TiPdGe (space group P$\bar{6}$m2), neutral Ti$_\text{Pd}$ defect, 36-atom simulation cell, with respect to the elemental phases by revTPSS (remark: doubtful: it includes the strain energy of another functional's geometry) → formation enthalpy 1.19 eV
NbW$_{4}$S$_{10}$ (space group Cm), sheet, thickness of 2 layers by HSE12s → DOS near E$_{F}$ (about ±0.2 eV) 0.204 states/eV per atom
InSbO3, Ge substituting for In in a sheet, 1 in 6 by r²SCAN → substitution energy 2.34 eV
TiGeSe4 (space group I41/a) by HSE → theoretical band-gap energy 0.00 eV
Sc5ZrRu6 (space group C2/m), Ta substituting for Sc (site 3 of 3), 1 in 10 by r²SCAN → DOS near E$_{F}$ (about ±0.4 eV) 0.645 states/eV per atom
PtCoNiCu$_{3}$ (space group Cm) by PBEsol+DMFT → largest long-lived d-shell local moment in the paramagnetic state 1.317 μB, maximum instantaneous local moment of a d shell 1.740 μB, ratio of the quasiparticle effective mass to the band mass 3.270
CeIrGa3 (space group Fmm2) by HSE → DOS near E$_{F}$ (about ±0.4 eV) 0.646 states/eV per atom
Na$_{4}$AgI$_{5}$ (space group R$\bar{3}$m), neutral Va$_\text{I}$ defect (site 1 of 3), 30-atom simulation cell, with respect to the elemental phases by GGA-PBEsol → formation enthalpy 3.61 eV
Al$_{3}$AsSb$_{2}$(100) (space group I$\bar{4}$m2), 6.4 Å thick film by HISS → IP 5.55 eV
TlIn7Te4 (space group Cm) by GGA-PBEsol → average volume per atom 30.8 Å3/atom
Ge$_{4}$SSe$_{2}$Te (space group Pm) by r2SCAN+rVV10 → reciprocal of the direction-averaged inverse hole effective mass 1.660 m_0
MoNiAu2 (space group P4mm), (110) surface, 7.8 Å film by GGA-PBEsol → workfunction 4.88 eV
BeCdSn$_{2}$As$_{4}$ (space group I$\bar{4}$2m), Mg$_\text{Be}$ defect, 1 in every 5 substituted by r²SCAN → cell length a 5.923 angstrom, c-axis lattice parameter 11.66 angstrom, average distance from the impurity site to the 4 nearest atoms 2.553 angstrom, relative change in mean atomic volume 2.232 %
α-iron disilicide by PBEsol+DMFT → largest long-lived d-shell local moment in the paramagnetic state 0.176 μB, maximum instantaneous local moment of a d shell 1.573 μB
LaPd$_{2}$Al$_{2}$ (space group P4/nmm), neutral La$_\text{Al}$ defect (4-fold site), 30-site supercell by GGA-PBEsol → DOS near E$_{F}$ (about ±0.4 eV) 0.697 states/eV per atom
Ag$_{9}$ZnAl$_{2}$ (space group P4/mmm) by GGA-PBEsol → DOS near E$_{F}$ (about ±0.4 eV) 0.291 states/eV per atom
Bi$_{4}$V$_{2}$O$_{11}$ (space group P$\bar{1}$), Mo$_\text{V}$ defect, 1 in every 4 substituted by HSE (remark: doubtful: the cell isn't fully relaxed) → substitution energy 2.63 eV
SiBiTe$_{3}$, neutral Va$_\text{Si}$ defect in a sheet, 30-atom simulation cell, with respect to the elemental phases by r²SCAN → formation enthalpy 2.43 eV
Nb3V8Al (space group P3m1), neutral Al-on-Nb antisite (next to 4 Nb and 12 V), 36-atom cell by HISS → DOS near E$_{F}$ (about ±0.4 eV) 0.763 states/eV per atom
Co3PdNi2 (space group P4/mmm), (101) surface, 4.9 Å film by GGA-PBEsol → surface energy γ 2.47 J m-2
RbZn$_{2}$BO$_{3}$Br$_{2}$ (space group R32), Ga$_\text{Zn}$ defect, 1 in every 8 substituted by GGA-PBEsol → substitution energy 1.37 eV
Ba$_{8}$CuGa$_{2}$(110) (space group C2/m), 10.8 Å thick film by r²SCAN → DOS near E$_{F}$ (about ±0.2 eV) 1.177 states/eV per atom
PbSnSSe (space group P2/m), neutral Se$_\text{Sn}$ defect (next to 4 S and 2 Se), 32-atom simulation cell, with respect to the elemental phases by r²SCAN (remark: doubtful) → formation enthalpy 2.16 eV
Na$_{3}$Sr$_{3}$La$_{3}$O$_{2}$F$_{16}$ (space group P1), close dopant pair by MS1 → theoretical largest E$_{g}$ near the Fermi energy 4.543 eV, theoretical occupied-unoccupied gap 4.543 eV
MoZn3 (space group P63/mmc), (0001) surface, 11.1 Å film by GGA-PBEsol → workfunction 4.55 eV
ordered In0.2Ga0.2Al0.6As(010) surface (space group No. 8), 6.1 Å thick by HSE → surface energy γ 0.76 J m-2
Zr$_{2}$TiAl$_{3}$ (space group P6$_{3}$/mmc), neutral Va$_\text{Ti}$ defect, 36-site supercell by r²SCAN (remark: doubtful: the average over energy may be far from the value at the Fermi level itself, and can even change the other way) → DOS near E$_{F}$ (about ±0.4 eV) 0.789 states/eV per atom
Sr2CN2F2 (space group P-3m1), (11-20) surface, 8.0 Å film by HSE → IP 4.77 eV
KLi$_{2}$Sb, (010) film, film thickness ~14 Å, plane indexed on the ordered lattice, Na replacing the outermost Li atoms by r²SCAN → IP 2.01 eV
La$_{2}$AsSe(110) (space group P4/mmm), 15.2 Å thick film by r2SCAN+SOC (remark: doubtful) → DOS near E$_{F}$ (about ±0.2 eV) 0.417 states/eV per atom
Sc5Sb4S (space group I4/mmm), (110) surface, 5.7 Å film by SOGGA → workfunction 3.99 eV
Ba$_{3}$Mg$_{2}$Al$_{7}$ (space group C2/m), Li$_\text{Mg}$ defect, 1 in every 6 substituted by AM05 → DOS near E$_{F}$ (about ±0.4 eV) 0.451 states/eV per atom